Formula, Case, Theory, Remark, Result
"AlN(0001), with three F for every four top Al atoms", "surface Al atom (bonded to 3 N, and to N of the adsorbate; 1.6 Å below the adsorbate-free surface's top heavy atom) beside intact adsorbed SiMe3(NMe2), coverage 1.00 per nm²", r²SCAN on r²SCAN+rVV10 geometries, the slab has an unscreened polarization field; a bond of the surface opens, "ground-state Bader charge of Al 2.40 e; QTAIM charge of Al in the presence of the core hole, including the hole's charge 2.59 e"
alpha-alumina, "Zr-Zr pair (Zr_Al–Zr_Al), charge -2, atom: Al with 6 O at 1.72 to 2.07 Å, 3.3 Å from the defect", r2SCAN, -, ground-state Bader charge of Al 2.50 e; Al Bader charge variation ΔQ with respect to the perfect lattice -0.01 e